{"formula": "plumbic oxide", "sg": "C2/m, No. 12", "xc": "DFT (PBEsol)", "formation energy [eV per atom]": -0.8, "lab value": "PbO2 (tetragonal, P42/mnm): formation enthalpy = -277 kJ/mol"}